Computed values

Calculations on tricarbonyl(2,3-dimethylbutadiene)ruthenium adsorbed on a full inhibitor layer of acetic acid (bound by AcOH + OH* → C2H3O2* + H2O; 3.4 per nm²) on amorphous SiO2 with 4.1×10¹⁴ OH/cm² (simulation cell cross-section 1.45 nm²) with r²SCAN+rVV10 (remark: one patch of a glass that a learned potential made; the slab has a lower form) yield a d_min(O_molecule–C_inhibitor) of 2.85 Å, a precursor Ru height above the top non-hydrogen atom of the undisturbed layer of 0.2 Å and an adsorbate net charge from Bader analysis of -0.01 e. With DFT-HSE06, we obtain for Ru on Hf's site in free-standing monolayer 1T-HfS2 (remark: the defect holds the carrier little better than the perfect sheet does; an unsure charge correction; a charge is only barely stable; such values missed their lab check) a (2+/+) thermodynamic transition level above the valence band edge of -0.34 eV, a (2+/+) thermodynamic transition level below the conduction band edge of 2.52 eV and an ε(+2/+1) − E_vac of -7.40 eV. With transition-state theory with Eckart tunneling on PBE0-D3(BJ)//ωB97X-D3(BJ), we obtain for the gas-phase ligand exchange Mo(CH2CHCH2)Cp(CO)2 + AlCl3 → Mo(CH2CHCH2)Cl(CO)2 + AlCpCl2 (remark: not checked against measurements; in ωB97M-V at 300 °C it's limited by the products' separation, so only an upper bound) a base-10 logarithm of the limiting high-pressure rate constant k_∞ in cm³ molecule⁻¹ s⁻¹ at 100 °C of -29.2, a base-10 logarithm of the limiting high-pressure rate constant k_∞ in cm³ molecule⁻¹ s⁻¹ at 200 °C of -24.6, a base-10 logarithm of the limiting high-pressure rate constant k_∞ in cm³ molecule⁻¹ s⁻¹ at 300 °C of -21.6 and a base-10 logarithm of the limiting high-pressure rate constant k_∞ in cm³ molecule⁻¹ s⁻¹ at 400 °C of -19.5. Calculations on interstitial S diffusion in AlIr in Pm-3m (H2S and H2 partial pressures of 1 bar each, dilute-solution approximation, compound formation neglected) with r²SCAN+rVV10 + harmonic transition-state theory on rescaled r²SCAN geometries and vibrations (remark: not checked against measurements; the real crystal is probably full of vacancies, unlike this ideal one; the small cell strains the interstitial, raising its energy; the small cell strains the saddle, raising its energy) yield a log10 permeability in atoms/(m·s) at 100 °C of -85.1, a log10 permeability in atoms/(m·s) at 400 °C of -38.4 and a log10 permeability in atoms/(m·s) at 800 °C of -16.7. Calculations on the gas-phase dissociative ionization e⁻ + CHF2CF2CHF2 → CHF2CFCHF2 + F⁺ + 2 e⁻ (parent molecule: 1,1,2,2,3,3-hexafluoropropane) with r²SCAN-D4//ωB97X-D3(BJ) yield a minimum energy thermochemically required for the reaction at 0 K of 22.38 eV. With ωB97M-V/SMD//B3LYP-D4, we obtain for the second transition state in the aqueous cleavage of the Si-N bond of Si(NH2)3-N(SiH3)2 (a cluster model of silicon nitride) by water (helped by F⁻) (3 further explicit waters, etchant at 1 mol/L, associative path; at this point: Si-N breaks and 2 H transfers) a Wiberg bond index (WBI) for the Si-N bond to the departing group of 0.39, an IAO partial charge of the central Si of 1.72 e and an IAO-derived partial atomic charge on the N being displaced of -1.16 e. Calculations on gaseous CCl2 (name: dichloromethylene) with binary-encounter-Bethe (BEB) theory on Hartree-Fock orbitals with an ωB97M-V threshold (remark: not checked against measurements) yield a total cross section for ionization by electron impact at 12 eV of 0.255 Å², a total cross section for ionization by electron impact at 15 eV of 0.940 Å², a total cross section for ionization by electron impact at 20 eV of 2.70 Å², a total cross section for ionization by electron impact at 30 eV of 5.26 Å², a total cross section for ionization by electron impact at 50 eV of 7.38 Å² and a total cross section for ionization by electron impact at 70 eV of 7.82 Å². Calculations on wurtzite GaN with Zn on 25% of the cation sites and Hf on 25% of the cation sites (stress-free, one quasi-random Ga24Zn12Hf12N48 cell, uniform polarization reversal through the layered hexagonal structure) with r²SCAN+rVV10 (remark: not checked against measurements) yield a polarization switching barrier of 191.8 meV per formula unit, a total energy change on polarization reversal with the dopant configuration frozen of -4.2 meV per formula unit and a ½ΔP on switching, c-axis component of 115.6 μC/cm². With r²SCAN-D4//ωB97X-D3(BJ), we obtain for the gas-phase ion-pair formation e⁻ + WH2Cl2 → WHCl2⁺ + H⁻ + e⁻ (remark: not checked against measurements) a minimum energy thermochemically required for the reaction at 0 K of 10.29 eV. Calculations on an O atom (bonded to 2 In and 1 Zn; to 3 In and 1 Zn without the defect; 2.26 Å from the defect) at interstitial H (charge -1; as a hydroxyl; nearest metals Ga at 2.7 Å, In at 2.8 Å, In at 2.8 Å, Zn at 2.9 Å and In at 2.9 Å) in amorphous InGaZnO4 with DFT-r2SCAN (remark: not checked against measurements; a learned potential made the glass; it may ionize in a larger cell; metals trap two of the electrons, and in HSE06 such forms are almost never as stable as charge +1; without the cell's charged background, about 0.2 eV higher per unit of positive charge; with the core hole its sign may differ) yield an initial-state O 1s binding energy relative to the average for oxygen in the defect-free film of -0.74 eV and a defect-induced initial-state shift in the O 1s binding energy of the same atom of -1.03 eV. With r²SCAN+rVV10//rev-vdW-DF2, we obtain for the reaction Al(N(CH3)2)Cl2* → AlCl2* + N(CH3)2* on Al-terminated θ-CuAl2(001) (remark: this method puts whole depositions too far uphill) a Δ_rE for separately adsorbed species of 0.51 eV. With DFT-r2SCAN, we obtain for a free-standing 0.6 nm diameter [010] nanowire of NiSi in Pnma (8 atoms per repeat, as Ni4Si4, 300 K, current along the wire) (remark: not checked against measurements) a conductance in the ballistic limit (Fermi energy shifted by -0.2 eV) of 1.59 G₀, a conductance in the ballistic limit (Fermi energy shifted by -0.1 eV) of 2.75 G₀, a conductance in the ballistic limit (Fermi energy shifted by +0.1 eV) of 4.72 G₀ and a conductance in the ballistic limit (Fermi energy shifted by +0.2 eV) of 2.97 G₀.